Calculated properties

We ran PBE0-D3(BJ)/SMD//B3LYP-D4 on the aqueous cleavage of the Ge-H bond of GeH2(SiH3)-H (a cluster model of SiGe) by F⁻ with NH4⁺ (3 further explicit waters, etchant at 1 mol/L, its parts already together, direct path with no adduct) (remark: this method missed its lab check; the change with temperature is unreliable; ωB97M-V's barriers for Ge and SiGe are far above those from measured etch rates) and found that its log10(k<sub>Eyring</sub>/s⁻¹) per bond at 80 °C with 1 mol/L pre-associated etchant is -8.9.
When attack by H<sub>2</sub>PO<sub>4</sub>⁻(aq) on the SiON model cluster Si(OSiH<sub>3</sub>)(NH<sub>2</sub>)<sub>2</sub>-NHSiH<sub>3</sub> with rupture of the Si–N bond (extra explicit waters: 3, etchant: 1 M, mechanism: associative) is calculated with PBE0-D3(BJ)/SMD//B3LYP-D4 (remark: this method missed its lab check; the change with temperature is unreliable; ωB97M-V's Si-N barriers are far below those from measured etch rates), the log10(k<sub>Eyring</sub>/s⁻¹) per bond at 80 °C with 1 mol/L etchant is 7.0 and the log10(k<sub>Eyring</sub>/s⁻¹) per bond at 160 °C with 1 mol/L etchant is 6.2.
When the wet-etch step in which aqueous OH⁻ breaks the Al-P bond of the AlP cluster model Al(OH)<sub>2</sub>(H<sub>2</sub>O)-PH<sub>2</sub> (3 extra explicit H2O, [etchant] = 1 M, hydrolysis pathway) is calculated with LC-ωPBE-D3(BJ)/SMD//B3LYP-D4 (remark: this method missed its lab check; the change with temperature is unreliable; the metal has fewer neighbors than in many solids, so may react far more easily than its film; the metal may hold too few waters; ωB97M-V's barriers on metals are below measured ones), the log10(k<sub>Eyring</sub>/s⁻¹) per bond at 80 °C with 1 mol/L etchant is 7.2.
When the aqueous cleavage of the Si-N bond of Si(CH3)(OH)2-NHSiH3 (a cluster model of SiCN) by water (helped by NH3) (3 further explicit waters, etchant at 1 mol/L, associative path) is calculated with r2SCAN-D4/SMD//B3LYP-D4 (remark: this method missed its lab check; the change with temperature is unreliable; ωB97M-V's Si-N barriers are far below those from measured etch rates), the log10(k<sub>Eyring</sub>/s⁻¹) per bond at 80 °C with 1 mol/L etchant is 1.3.
We ran PBE0-D3(BJ)/SMD//B3LYP-D4 on the aqueous cleavage of the Si-O bond of Si(OSiH3)2(OH)-OH (a cluster model of SiO2) by OH⁻ (3 further explicit waters, etchant at 1 mol/L, associative path) (remark: this method missed its lab check; the change with temperature is unreliable) and found that its log10(k<sub>Eyring</sub>/s⁻¹) per bond at 80 °C with 1 mol/L etchant is 3.2.
When the aqueous cleavage of the Si-N bond of Si(OSi(OH)3)(OH)2-NHSiH3 (a cluster model of nitride with silica on it) by H2PO4⁻ (extra explicit waters: 3, etchant: 1 M, mechanism: associative) is calculated with r2SCAN-D4/SMD//B3LYP-D4 (remark: this method missed its lab check; the change with temperature is unreliable; ωB97M-V's Si-N barriers are far below those from measured etch rates), the log10(k<sub>Eyring</sub>/s⁻¹) per bond at 80 °C with 1 mol/L etchant is 6.2 and the log10(k<sub>Eyring</sub>/s⁻¹) per bond at 160 °C with 1 mol/L etchant is 6.1.
When the NH<sub>3</sub>-aided breaking of the Ge-H bond of GeH<sub>3</sub>-H by H2O under aqueous conditions (reactants plus 3 explicit H2O, etchant conc. 1 M, direct non-adduct route) is calculated with ωB97M-V/C-PCM//B3LYP-D4 (remark: this method missed its lab check; the change with temperature is unreliable; ωB97M-V's barriers for Ge and SiGe are far above those from measured etch rates), the log10(k<sub>Eyring</sub>/s⁻¹) per bond at 80 °C with 1 mol/L etchant is -10.9.
When the aqueous cleavage of the Si-Si bond of SiF3-SiH2CH3 (a cluster model of carbon-doped silicon) by water (extra explicit H2O: 3, medium: pure water, mechanism: associative) is calculated with LC-ωPBE-D3(BJ)/SMD//B3LYP-D4 (remark: this method missed its lab check; the change with temperature is unreliable; a lower path may exist), the log10 k (Eyring, per bond, k in s⁻¹, 80 °C, pure water) is -8.1 and the log10 k (Eyring, per bond, k in s⁻¹, 160 °C, pure water) is -5.8.
When Si–O bond scission in Si(CH<sub>3</sub>)<sub>2</sub>(OH)–OSi(OH)<sub>3</sub> (low-k SiCOH cluster model) by HF together with H<sub>3</sub>O⁺ in water (3 more waters included explicitly, 1 mol dm⁻³ etchant with its components already associated, proceeds directly with no adduct) is calculated with ωB97M-V/C-PCM//B3LYP-D4 (remark: this method missed its lab check), the log10(k<sub>Eyring</sub>/s⁻¹) per bond at 25 °C with 1 mol/L pre-associated etchant is -1.6.
When aqueous acid attack by H<sub>3</sub>O⁺ on cluster-modeled SiO<sub>2</sub> (Si(OH)F<sub>2</sub>-OSiH<sub>3</sub>) with hydrolytic Si-O bond rupture (extra explicit waters: 4, etchant: 1 M, mechanism: associative) is calculated with ωB97M-V/C-PCM//B3LYP-D4 (remark: this method missed its lab check; the change with temperature is unreliable; probably too high, as the hydronium must stay beside the bond), the log10(k<sub>Eyring</sub>/s⁻¹) per bond at 80 °C with 1 mol/L etchant is 1.0 and the log10(k<sub>Eyring</sub>/s⁻¹) per bond at 160 °C with 1 mol/L etchant is 1.3.
We ran r2SCAN-D4/SMD//B3LYP-D4 on Ge-H scission by H2O (aq., Ge(GeH<sub>3</sub>)(SiH<sub>3</sub>)<sub>2</sub>-H cluster for SiGe) (3 additional explicit water molecules, pure water, direct pathway without an adduct) (remark: this method missed its lab check; the change with temperature is unreliable; ωB97M-V's barriers for Ge and SiGe are far above those from measured etch rates) and found that its log10 k (Eyring, per bond, k in s⁻¹, 80 °C, pure water) is -14.5 and its log10 k (Eyring, per bond, k in s⁻¹, 160 °C, pure water) is -10.8.
We ran PBE0-D3(BJ)/SMD//B3LYP-D4 on Ga–As bond oxidation in Ga(OH)<sub>2</sub>(H<sub>2</sub>O)-AsH<sub>2</sub> (GaAs cluster model) by aqueous Cl<sub>2</sub> (3 additional explicit water molecules, 1 M etchant, stepwise oxidation) (remark: this method missed its lab check; the change with temperature is unreliable; rough, as its top isn't a saddle; the metal has fewer neighbors than in many solids, so may react far more easily than its film; the metal may hold too few waters; ωB97M-V's barriers on metals are below measured ones) and found that its log10(k<sub>Eyring</sub>/s⁻¹) per bond at 80 °C with 1 mol/L etchant is 10.4.